With r2SCAN with HSE06 band edges, we obtain for substitutional Hf on the Al site in ordered In0.25Al0.75P in P-43m, No. 215 (atomically ordered alloy) (remark: a further charge may be stable; this method missed its lab check) a most positive stable charge state of 1 e and a lowest stable charge state of 0.00 e.
With HSE06, we obtain for K in an interstitial position in B3 aluminium antimonide (remark: a lower state may be missing; this method missed its lab check) a most positive stable charge state of 1 e and a lowest stable charge state of 0.00 e.
Calculations on K in an interstitial position in rock-salt lead monoselenide in Fm-3m, No. 225 with DD-RSH-CAM (remark: a lower state may be missing; the guest may have taken a host atom's site; this method missed its lab check) yield a most positive stable charge state of 1 e.
Calculations on interstitial Ru in Ga3AlP4 in P-43m (an ordered alloy) with HSE06 (remark: a lower state may be missing; this method missed its lab check) yield a most positive stable charge state of 2 e.
Calculations on Se on As's site in Al8SbAs7 in F-43m (an ordered alloy, on the 24g site with 4 Al neighbours at a mean 2.47 Å) with r2SCAN with HSE06 band edges (remark: this method missed its lab check) yield a most positive stable charge state of 1 e and a lowest stable charge state of 0.00 e.
With HSE06, we obtain for Re on Al's site in InAl7N8 in Cm (an ordered alloy, on the 4b site with 4 N neighbours at a mean 1.90 Å) (remark: a charge may not be stable) a most positive stable charge state of 4 e.
Calculations on substitutional Pd on the B site in cubic boron monoarsenide with r2SCAN with HSE06 band edges yield a most positive stable charge state of 1 e and a lowest stable charge state of -1 e.
With DD-RSH-CAM, we obtain for Cr on Y's site in YAG (Y3Al5O12) in Ia-3d (remark: the carriers may be the host's own; a charge may not be stable; this method missed its lab check) a most positive stable charge state of 3 e.
With HSE06, we obtain for Sn on Mg's site in MgZn7Se8 in F-43m (an ordered alloy) (remark: a further charge may be stable) a most positive stable charge state of 2 e and a lowest stable charge state of 0.00 e.
Calculations on substitutional Pd on the Ga site in zinc-blende gallium monophosphide in F-43m, No. 216 with DD-RSH-CAM yield a most positive stable charge state of 1 e.
Calculations on substitutional Pt on the La site in cubic lanthanum(III) oxide in Ia-3, No. 206 (Wyckoff position 24d, coordinated by 6 O at an average distance of 2.45 Å) with r2SCAN with HSE06 band edges (remark: a charge may not be stable; the carriers may be the host's own) yield a most positive stable charge state of 4 e.
Calculations on Be on Sb's site in BiSbTe3 in P2/m (an ordered alloy) with r2SCAN+rVV10 with HSE06 band edges (remark: this method missed its lab check) yield a most positive stable charge state of 0.00 e and a lowest stable charge state of -1 e.
Calculations on substitutional Nb on the Mg site in ordered Mg0.75Cd0.25Te in P-43m, No. 215 (atomically ordered alloy) with HSE06 (remark: a charge may not be stable) yield a most positive stable charge state of 2 e.
Calculations on Zn in an interstitial position in ordered Ga0.5Al0.5Sb in P-4m2, No. 115 (atomically ordered alloy) with HSE06 (remark: a further charge may be stable; a lower state may be missing; this method missed its lab check) yield a most positive stable charge state of 1 e and a lowest stable charge state of 0.00 e.
With HSE06, we obtain for substitutional Rh on the Si site in silicon carbodiimide nitride (Si2CN4) in Aea2, No. 41 (remark: a further charge may be stable) a most positive stable charge state of 1 e.
With r2SCAN with HSE06 band edges, we obtain for substitutional Nb on the Y site in yttrium aluminum nitride YAl3N4 in Cm, No. 8 (atomically ordered alloy) a most positive stable charge state of 2 e and a lowest stable charge state of 0.00 e.